Calculated properties

| crystal | space group | system | method | remark | result |
|---|---|---|---|---|---|
| dissociative ionization of gaseous IrO2H into Ir(O)H + O⁺ + 2 e⁻ by electron impact | - | - | CCSD(T)//ωB97X-D3(BJ) | not checked against measurements; some of this molecule's thresholds have a large triples correction | thermochemical threshold energy at 0 K 19.62 eV |
| rutile germania | - | silicon at the germanium position | r2SCAN with HSE06 band edges | - | highest stable charge 1 e; lowest stable charge 0.00 e |
| bare Mo(110) | - | C atom (in C2H6Al; bonded to 3 H and Al, and to Mo of the surface) of reacted AlMe2Cl (split into C2H6Al (on Mo) and Cl (on Mo)), coverage 0.89 per nm² | RPBE ΔSCF on r2SCAN+rVV10 geometries | its lab check passed, but had no case like this; other products may be lower | core-level C 1s binding energy (from the Fermi level, calibrated to one measured line) 283.45 eV |
| F_O in amorphous In-Ga-Zn-O (In:Ga:Zn = 5:1:6) | - | defect charge +1, fluoride anion with Ga–F and Zn–F bonds of 1.86 and 2.01 Å, respectively | DFT-r2SCAN | a learned potential made the glass | highest harmonic wavenumber of the defect's atoms, with the host held 479 cm-1; Bader charge of that F -0.79 e |
| short-circuited metal-ferroelectric-metal capacitor of P4mm PbTiO3(001) with RuO2-terminated SrRuO3(001) as the metal | - | monodomain ferroelectric of 25 cation planes with PbO terminations, cubic-perovskite-type SrRuO3 epitaxially strained to it, atomically sharp interfaces | PBEsol on r2SCAN+rVV10 geometries | the same calculation in r2SCAN+rVV10 missed its lab check; carriers spilled into the film in r2SCAN+rVV10, so barriers and fields reflect a pinned band edge, not the interface; includes any change in the interface's bonding | change in the electron barrier on polarization switching (pointing away from the electrode minus toward it) 1.20 eV |
| gas-phase reaction TiCp(NMe2)3 + HF → TiF(NMe2)3 + CpH | - | - | transition-state theory on CCSD(T)//PBE0-D3(BJ) | not checked against measurements; the barrier from the reactants' complex may be much higher | log10 of the rate per molecule in s⁻¹ under 100 Pa of the co-reactant (200 °C) -4.0; log10 of the rate per molecule in s⁻¹ under 100 Pa of the co-reactant (300 °C) -2.9; log10 of the rate per molecule in s⁻¹ under 100 Pa of the co-reactant (400 °C) -2.1 |
| gas-phase reaction Hf(N(CH3)2)3Cp + C6H5OH → Hf(OC6H5)(N(CH3)2)2Cp + HN(CH3)2 | - | second reactant: a molecular model of a phenolic hydroxyl; surface modeled: an oxidised carbon mask, or a resist | collision theory for hard spheres 5 Å across | not checked against measurements; no saddle was found, and the real rate may be far lower | log10 of an upper bound on the rate constant in cm³ molecule⁻¹ s⁻¹ (100 °C, high-pressure limit) -9.6; log10 of an upper bound on the rate constant in cm³ molecule⁻¹ s⁻¹ (200 °C, high-pressure limit) -9.5; log10 of an upper bound on the rate constant in cm³ molecule⁻¹ s⁻¹ (300 °C, high-pressure limit) -9.5; log10 of an upper bound on the rate constant in cm³ molecule⁻¹ s⁻¹ (400 °C, high-pressure limit) -9.5 |
| copper (Cu) | - | diffusion of interstitial boron, path: the lowest for long-range travel | DFT-PBEsol | this method missed its lab check | lowest principal value of the saddle's elastic dipole less the ground state's orientation average (positive if it expands the crystal) -6.3 eV; middle principal value of the saddle's elastic dipole less the ground state's orientation average (positive if it expands the crystal) -1.2 eV; highest principal value of the saddle's elastic dipole less the ground state's orientation average (positive if it expands the crystal) 12.5 eV |
| water attack on the SiN_x model cluster Si(NH2)(OH)2-N(SiH3)2 in the aqueous phase with rupture of the Si–N bond | - | associative mechanism, in pure water, 3 extra water molecules treated explicitly | B3LYP-D4/C-PCM | this method missed its lab check; ωB97M-V's Si-N barriers are far below those from measured etch rates | Gibbs energy rise at 25 °C (between the two points that set ωB97M-V's barrier) 65.0 kJ/mol |
| zirconium disilicide (ZrSi2) | Cmcm, #63 | exactly stoichiometric | r2SCAN + transition-state theory with r2SCAN vibrations | this method missed its lab check on diffusion in compounds; a lower path may exist | Arrhenius activation energy at 300 °C of the net-transport (not tracer) diffusivity of Zr (along a) 4.74 eV; log10 of the net-transport (not tracer) diffusivity of Zr in cm²/s at 100 °C (along a) -63.5; log10 of the net-transport (not tracer) diffusivity of Zr in cm²/s at 300 °C (along a) -41.2; log10 of the net-transport (not tracer) diffusivity of Zr in cm²/s at 400 °C (along a) -35.0; prefactor of the net-transport (not tracer) diffusivity of Zr (along a) 3 cm²/s; activation volume of the net-transport (not tracer) diffusivity of Zr (along a) 1.51 atomic volumes |
| amorphous InGaZnO_x (In/Ga/Zn molar ratio 1/3/2) | - | In atom (neighbours O at 2.07, 2.13, 2.16, 2.17 and 2.22 Å; nearest metal Ga at 2.97 Å; 5.39 Å from the defect) at an O vacancy holding one H (charge 0; as H on metal; the missing O was bonded to 2 Ga and 1 Zn; nearest metals Zn at 1.4 Å, Ga at 1.9 Å, Ga at 2.3 Å, Zn at 3.1 Å and Zn at 3.7 Å) | DFT-r2SCAN | a learned potential made the glass; this form is never the stable one in HSE06 | net s spin on the atom (in its PAW sphere) 0.001 electrons; net p spin on the atom (in its PAW sphere) 0.001 electrons; net d spin on the atom (in its PAW sphere) 0.001 electrons |
| the second transition state in the aqueous oxidation of the Si-Si bond of SiH2(OH)-Si(OH)3 (a cluster model of silicon) by H2O2 | - | 3 further explicit waters, etchant at 1 mol/L, multistep oxidation; at this point: Si-O forms, Si-Si breaks, O-O breaks and H transfer | B3LYP-D4/C-PCM | - | Si-Si distance (bond to the leaving group) 2.432 Å; magnitude of the imaginary frequency 200 cm-1 |
| low quartz (silicon dioxide) | - | tin at the silicon position | DFT-r2SCAN | - | distance from the Sn atom to its nearest neighbour, O (charge +1) 1.88 Å; displacement of the Sn atom from the lattice site (charge +1) 0.45 Å; distance from the Sn atom to its nearest neighbour, O (charge 0) 1.91 Å; displacement of the Sn atom from the lattice site (charge 0) 0.11 Å; distance from the Sn atom to its nearest neighbour, O (charge -1) 2.00 Å; displacement of the Sn atom from the lattice site (charge -1) 0.39 Å |
| Zn in place of one Mo atom 0.6 Å below the Si-terminated Mo3Si(110) surface | - | - | RPBE on rescaled rev-vdW-DF2 geometries | the same calculation in rev-vdW-DF2 missed its lab check on pure metals | substitution energy (Zn taken from solid Zn, Mo returned to solid Mo) 0.71 eV; segregation energy (from the like site 4.1 Å deep, negative if this site is favored) -0.96 eV |
| bare Ru(0001) | - | reaction Ru(dmbd)(CO)3 → Ru(dmbd)(CO)3* (between the inhibitors; Ru(dmbd)(CO)3 = tricarbonyl(2,3-dimethylbutadiene)ruthenium) at a full inhibitor layer of butanal (bound by butanal → C4H7O* + ½ H2; 3.8 per nm²), less one molecule per cell,, 1.57 nm² cell | r2SCAN+rVV10 | not checked against measurements; the inhibitors move aside, over an unknown barrier; the top may be a constrained point on the way into the layer | transition-state energy (relative to the separated reactants) 0.10 eV; activation barrier (from the adsorbed state) 1.32 eV |
| the gas-phase ion-pair formation e⁻ + acnac → CH3C(O)CHC(CH3)N⁺ (rearranged) + CH3⁻ + e⁻ | - | parent molecule: the neutral radical of the 4-methylamino-3-penten-2-onato ligand | B2GP-PLYP-D3(BJ)//ωB97X-D3(BJ) | not checked against measurements | thermochemical threshold energy at 0 K 8.73 eV |
| zero-bias MIM junction of FE HfO2(001) (Pca2_1) with Au(111) on both sides | - | single-domain film of 8 cation layers, sharp interfaces, fcc Au electrodes strained to the film lattice, P relative to cubic fluorite | RPBE on r2SCAN+rVV10 geometries | the same calculation in HSE06 missed its lab check; an electrode reconstructed | electron barrier (interface that the polarization points away from) 2.94 eV; electron barrier (interface that the polarization points toward) 2.95 eV; hole barrier (interface that the polarization points away from) 1.67 eV; hole barrier (interface that the polarization points toward) 1.67 eV |
| adlayer of MoCp on Si-terminated hexagonal MoSi2(10-11) | - | cell cross-section 1.07 nm^2 | RPBE//rev-vdW-DF2 | not checked against measurements; the surface itself rearranges; may be far too high, as forms that rebuild the surface were set aside | mean formation energy per adsorbate (5.6 per nm², against Mo(s), CH4(g) and H2(g)) 7.53 eV |
| anatase TiO2 | I41/amd | interstitial Ru | DD-RSH-CAM | a lower state may be missing; the guest may have taken a host atom's site; this method missed its lab check on levels | zero phonon line (electron capture at charge +5) 2.59 eV; relaxation energy (electron capture at charge +5) 0.84 eV; mean phonon energy (electron capture at charge +5) 87 meV; lower bound on the Huang Rhys factor (electron capture at charge +5) 9.7; classical barrier to nonradiative capture (electron capture at charge +5) 0.91 eV; emission peak if radiative (electron capture at charge +5) 1.75 eV |
| an isolated pair of neutral He and S atoms | - | lowest electronic state found, relative to the separate atoms | scalar-relativistic Hartree-Fock | not checked against measurements | interaction energy (0.6 Å apart) 65.18 eV; interaction energy (0.7 Å apart) 36.96 eV; interaction energy (0.8 Å apart) 21.40 eV; interaction energy (0.9 Å apart) 12.82 eV; interaction energy (1 Å apart) 8.107 eV; interaction energy (1.1 Å apart) 5.543 eV |
| zinc telluride (ZnTe) | F-43m, #216 | copper interstitial at a coherent twin boundary (CTB) lying on (111), twinned by rotation, not reflection, net charge +1 | PBEsol on r2SCAN geometries | not checked against measurements | segregation energy (on the lowest site in the fault, negative if bound, from the side of the polar fault on which the guest's energy is lower) -0.052 eV |
| a-Ga-Zn-O (cation ratio Ga:Zn = 1:5) | - | O atom (bonded to 1 Ga and 2 Zn; 3.18 Å from the defect) at an O vacancy holding one H (charge -1; as H on metal; the missing O was bonded to 1 Ga and 3 Zn; nearest metals Zn at 1.4 Å, Zn at 1.9 Å, Zn at 2.0 Å, Ga at 2.3 Å and Zn at 3.3 Å) | DFT-r2SCAN | not checked against measurements; a learned potential made the glass; it may ionize in a larger cell; metals trap two of the electrons, and in HSE06 such forms are almost never as stable as charge +1; without the cell's charged background, about 0.2 eV higher per unit of positive charge; with the core hole its sign may differ | initial-state O 1s binding-energy shift (relative to its element's mean in the defect-free film) -0.34 eV; initial-state O 1s binding-energy shift (relative to the same atom without the defect) 0.15 eV |
| gaseous BeI2⁺ | - | doublet, cation of: beryllium diiodide | ωB97X-D3(BJ) | - | shortest Be-I distance (center to ligand) 2.095 Å; longest Be-I distance (center to ligand) 2.284 Å; I-Be-I angle 180 degrees |
| SiC(ads) on PtSi(011) (b < a < c setting) with outermost Si layer | - | - | r2SCAN+rVV10//rev-vdW-DF2 | the same calculation in rev-vdW-DF2 missed its lab check | formation energy (against CH4(g), SiH4(g) and H2(g)) 2.93 eV |
| amorphous HfO2 surface with an OH density of 6.7 nm⁻² | - | reaction O-H* + Hf(NEtMe)4 → O-Hf(NEtMe)3* + HNEtMe (Hf(NEtMe)4 = tetrakis(ethylmethylamido)hafnium) at a full inhibitor layer of trimethoxy(propyl)silane (bound by Si(nPr)(OMe)3 + H* → SiC5H13O2* + CH4O; 2.5 per nm²), less one molecule per cell,, supercell area 1.19 nm², p_gas = 10 Pa | transition-state theory on rev-vdW-DF2//r2SCAN+rVV10 | not checked against measurements; one patch of a glass that a learned potential made; with estimated vibrations | log10 of the reverse rate constant in s⁻¹ (250 °C) 3.2; log10 of the reaction probability per collision (250 °C) -16.4 |
| H at the coincidence-site interface joining Rh(111) to TiN(001) | - | one solute per 1.00 nm² of interface, lattice-matched at 16:11 surface cells with a 4.3° twist, mismatch strain of 2.4% and -0.8% taken up by TiN | DFT-PBEsol | the same calculation in r2SCAN missed its lab check; an idealized interface, with no sites tried inside the TiN | Rice-Wang change in the work of separation per solute atom (negative if embrittling) (solute on the Rh fracture surface) -0.55 eV |
| OH-terminated amorphous InGaZnO4 (6.9 OH nm⁻²) | - | O atom (bonded to H and C; accepting an H bond from O, donating an H bond to O) of intact adsorbed HCOOH, coverage 0.86 × 10¹⁴ cm⁻² | PBEsol ΔSCF on r2SCAN+rVV10 geometries | its lab check passed, but had no case like this; one small patch, and a learned potential made the glass; the surface is metastable, as it has a lower form | core-level O 1s binding energy (from the vacuum level of the adsorbate-free surface, calibrated to one measured line) 538.15 eV; core-level O 1s binding-energy shift (relative to the substrate's own line) 3.50 eV |
| Heusler Cu2TiIn | - | - | PBEsol + Boltzmann transport with electron-phonon scattering | the same calculation in r2SCAN missed its lab check | phonon-limited resistivity at 295 K 18.7 μΩ cm; electron mean free path at 295 K, as ρλ over the phonon-limited resistivity 6.53 nm |
| α-Al2O3 | R-3c | vacancy of O, charge -1, spin 1/2, about C1 symmetry, nucleus: Al with 5 O at 1.83 to 2.05 Å, 3.61 Å from the atom with the most spin | r2SCAN on HSE06 geometries | this charge is never the stable one; the isotropic part lacks core polarization | isotropic ²⁷Al hyperfine coupling a 527 MHz; axial ²⁷Al hyperfine coupling b (A∥ = a + 2b) 22.8 MHz |
| hydroxylated (010) surface of β-Ga2O3 with terminal and bridging OH densities of 5.8 and 5.8 nm⁻², respectively | - | reaction O-H* + InCp → O-In* + CpH (first ligand exchange), periodic surface cell, 1.37 nm² | transition-state theory on HSE06-D3(BJ)//r2SCAN+rVV10 | r2SCAN+rVV10 missed its lab check on barriers | log10 of the rate of crossing the barrier in s⁻¹ (from the gas at 1 Torr, per free site, 100 °C) 3.4; log10 of the rate of crossing the barrier in s⁻¹ (from the gas at 1 Torr, per free site, 200 °C) 3.0; log10 of the rate of crossing the barrier in s⁻¹ (from the gas at 1 Torr, per free site, 300 °C) 2.8; log10 of the rate of crossing the barrier in s⁻¹ (from the gas at 1 Torr, per free site, 400 °C) 2.7; log10 of the rate constant of crossing the barrier in s⁻¹ (from the adsorbed state, 100 °C) 5.9; log10 of the rate constant of crossing the barrier in s⁻¹ (from the adsorbed state, 200 °C) 7.4 |
| carbon (C) | Fd-3m, #227 | interstitial iron atom, q = -1, 1 unpaired spin | r2SCAN + T-matrix | not checked against measurements; leaves out scattering by the defect's spin or reorientation; rough, as its spin state depends on the k-points | resonant phonon-scattering frequency 4.1 THz |
| a-In-Ga-O (cation ratio In:Ga = 3:1) | - | O atom (neighbours Ga at 1.84 Å (which has 3 O), Ga at 1.92 Å (4 O), In at 2.26 Å (6 O); 2.2 Å from the defect) at an O vacancy (charge +1; the missing O was bonded to 1 In and 2 Ga; nearest metals Ga at 1.7 Å, In at 2.1 Å, Ga at 2.1 Å, Ga at 3.2 Å and In at 3.2 Å) | HSE06 on r2SCAN geometries | a learned potential made the glass; this form is never the stable one in HSE06 | net s spin on the atom (in its PAW sphere) 0.006 electrons; net p spin on the atom (in its PAW sphere) 0.060 electrons |